Computed values

## Mg6O5Se (space group C2/m)
DFT (r2SCAN) results
elastic Debye temperature: 649.8 K

## Ba2Ga3Al4Ge (barium gallium aluminum germanide) (space group P-4m2), +3% biaxial strain in the (001) plane
HSE03 results
remark: doubtful
energy relative to the unstrained cell: 13.17 meV/atom

## Al2Mg2S2Se3 (space group P-3m1)
DFT (r2SCAN) results
calculated smallest direct gap: 2.182 eV

## Hf2Pd3Ag (space group P4mm)
SevenNet-0 (machine-learned potential) results
elastic constant C44: 39.98 GPa
Poisson's ratio (Hill average): 0.414
longitudinal speed of sound in a polycrystal: 3.904 km/s
transverse speed of sound in a polycrystal: 1.495 km/s
elastic Debye temperature: 194.1 K

## F8MgO2V2 (space group C2/m), +2% biaxial strain in the (001) plane
PET-OMAD-S+D3(BJ) (machine-learned potential) results
volume: 14 Å³/atom

## Ba2TiSTe2Se (space group Immm), on the lattice of Ba2ZrSTe2Se
DFT (PBEsol) results
density of states within about 0.2 eV of the Fermi level: 0.290 states/eV per atom

## Ti5Mo6Cu (space group Immm)
r2SCAN+rVV10 results
calculated band gap: 0.0 eV

## CoCrF6 (cobalt chromium fluoride) (space group R-3)
hybrid DFT (HSE06) results
largest spin moment on one atom: 3.312 μB

## FePTe (space group P21/c)
DFT (LDA) results
volume: 16 Å³/atom

## ordered Mg0.5Zn0.5MoN2 (space group P-3m1), -3.6% uniaxial strain along [0001]
vdW-DF-C09 results
calculated band gap: 0.6 eV

## CaAg2S2 (calcium silver sulfide) (space group P-3m1)
DFT (PBEsol) results
lowest optical phonon at the zone centre (negative if imaginary): 78.60 cm⁻¹
onset of strong absorption (10 per μm): 2.708 eV
reflectance at 589 nm: 25.31 %
refractive index at 589 nm: 2.985
extinction coefficient at 589 nm: 0.328
refractive index at 193 nm: 2.020

## neptunium phosphide (space group P-6m2)
AM05 results
volume: 21 Å³/atom

## W-Pd compound WPd12 (space group Im-3)
PET-OMat-S (machine-learned potential) results
longitudinal speed of sound in a polycrystal: 4.289 km/s
transverse speed of sound in a polycrystal: 1.937 km/s
elastic Debye temperature: 258.6 K

## V-Cr-Mn compound V4CrMn (space group P4/mmm), +2.4% biaxial strain in the (100) plane
PET-OMat-S (machine-learned potential) results
volume: 13 Å³/atom

## corundum-type Mg4Ta2O9 (space group P-3c1)
DFT (PBEsol) results
mean electron mass: 1.11 m_e

## Al5SiTe4 (space group I4/m)
DFT (r2SCAN) results
density: 4.788 g/cm³
mean distance to the nearest neighbour: 2.691 Å
lattice constant a: 9.101 Å
lattice constant c: 5.639 Å
mean distance from the Al site to its 6 nearest neighbours: 2.870 Å